DFT results

When Sc<sub>8</sub>Ge<sub>3</sub>PSe<sub>4</sub> (space group No. 166) is calculated with r2SCAN, the average interband ε₂ between 800 and 2500 nm is 9.3. When Ti2CuSi4 (space group Cmcm) is calculated with r2SCAN, the 3d-projected electron count per Ti site in the occupied bands is 3.2, the occupied Ti 3d band center relative to the Fermi level is -2.15 eV, the 3d-projected electron count per Cu site in the occupied bands is 9.7, the occupied Cu 3d band center relative to the Fermi level is -3.71 eV, the 3p-projected electron count per Si site in the occupied bands is 2.9 and the occupied Si 3p band center relative to the Fermi level is -4.06 eV. When PtZr<sub>2</sub>P (space group No. 11) is calculated with r2SCAN, the main component V<sub>zz</sub> of the EFG tensor at P is -2.36 ×10²¹ V/m² and the (V<sub>xx</sub> − V<sub>yy</sub>)/V<sub>zz</sub> at the P site is 0.77. We ran r2SCAN on Ir<sub>3</sub>Ru (space group No. 221) and found that its NN Ru–Ir separation is 2.71 angstrom. We ran r2SCAN on PtPd<sub>6</sub>Rh (space group No. 123) and found that its magnetic polarization J is 0.38 T and its spin polarization at the Fermi level is -45 %. We ran r2SCAN on Pt<sub>2</sub>EuNaP<sub>2</sub> (space group No. 194) and found that its average Na Bader charge is 0.85 e, its average Eu Bader charge is 1.49 e, its average Pt Bader charge is -0.76 e and its average P Bader charge is -0.41 e. When Ti<sub>5</sub>La<sub>4</sub>Ba<sub>2</sub>O<sub>18</sub> (space group No. 160) is calculated with HSE06, the calculated smallest valence-to-conduction band separation at the same k-point is 3.92 eV and the calculated band gap in the presence of spin-orbit coupling is 3.91 eV. When C<sub>13</sub>H<sub>14</sub>Cl<sub>2</sub>CoN<sub>2</sub> (space group No. 44) is calculated with r²SCAN+rVV10, the calculated smallest valence-to-conduction band separation at the same k-point is 2.20 eV.